Simulation summary

1. CaRh2B2N (space group I4/mmm): DFT-r2SCAN ħω_p (intraband, unscreened) 4.82 eV, smallest principal value of unscreened ħω_p 2.94 eV, position of the lowest plasmon resonance 14.49 eV, plasmonic FOM (−Re ε/Im ε) at 633 nm 0.03, solar absorptance at zero transmittance 46 %, visible light transmittance of a 10 nm film 32 %